Calculated properties

[HSE06] MnCo4Te6 in R-3, -3% isotropic strain within the (0001) plane (remark: not the ground state): electronic density of states near the Fermi level (within about 0.4 eV) = 0.286 states/eV per atom, spin polarization around the Fermi energy = 59.25 %, max. atomic spin moment m_s = 4.287 μ_B
[optB88-vdW] CaV3O8 in C2/m: electronic density of states near the Fermi level (within about 0.4 eV) = 0.303 states/eV per atom, spin polarization around the Fermi energy = 91.86 %, max. atomic spin moment m_s = 0.846 μ_B
[r2SCAN] PbWO3 in Cmmm: electronic density of states near the Fermi level (within about 0.4 eV) = 0.412 states/eV per atom
[r2SCAN] Mn5Ga2Ge in I-4m2 (remark: not the ground state): electronic density of states near the Fermi level (within about 0.4 eV) = 0.684 states/eV per atom, max. atomic spin moment m_s = 3.862 μ_B
[HSE06] SnVPt2Se8 in P2/m: electronic density of states near the Fermi level (within about 0.4 eV) = 0.214 states/eV per atom, spin polarization around the Fermi energy = 32.77 %, max. atomic spin moment m_s = 1.846 μ_B
[r2SCAN] NiRuAl3 in Cmcm: electronic density of states near the Fermi level (within about 0.4 eV) = 0.481 states/eV per atom, relative energy vs. Cmmm ordering = 20.82 meV/atom
[PBEsol] Ni5Ag3In4 in P3m1, +1.5% uniaxial strain along [11-20]: electronic density of states near the Fermi level (within about 0.4 eV) = 0.605 states/eV per atom, σ (uniaxial, tension positive) = 0.211 GPa
[optB88-vdW] Ti2NbMoS8 in Pmm2, [100] axis strained uniaxially by -2%: electronic density of states near the Fermi level (within about 0.4 eV) = 0.476 states/eV per atom
[r2SCAN+SOC] Zr3TaPt4Pd8 in I4/mmm: electronic density of states near the Fermi level (within about 0.4 eV) = 0.727 states/eV per atom
[LDA] Mg3IrO6 in R-3, +2% isotropic strain within the (0001) plane: electronic density of states near the Fermi level (within about 0.4 eV) = 0.617 states/eV per atom
[HSE06] Zr2PdAuGa2 in P-3m1, P-3m1 chemical order, 38% hetero-pairs: electronic density of states near the Fermi level (within about 0.4 eV) = 0.504 states/eV per atom
[r2SCAN] CuVO3 in Im-3, +0.8% isotropic strain within the (111) plane: electronic density of states near the Fermi level (within about 0.4 eV) = 0.508 states/eV per atom, energy relative to the unstrained structure = 1.246 meV/atom, average in-plane stress (tensile positive) = 2.946 GPa
[PBEsol] W3GaC2 in P6_3/mmc, -2.4% equibiaxial strain in (0001), other strain components zero: electronic density of states near the Fermi level (within about 0.4 eV) = 0.598 states/eV per atom, energy relative to the unstrained structure = 29.71 meV/atom, average in-plane stress (tensile positive) = -16.39 GPa
[HISS+SOC] Sc4SiSe2S in Pmmm: electronic density of states near the Fermi level (within about 0.4 eV) = 0.306 states/eV per atom
[HISS] Au3Ni5 in I-4m2, NM calculation: electronic density of states near the Fermi level (within about 0.4 eV) = 0.579 states/eV per atom
[r2SCAN] Ag8In3Au in R3m (remark: doubtful: the k-mesh, or the interpolation on it, may be too coarse): electronic density of states near the Fermi level (within about 0.4 eV) = 0.345 states/eV per atom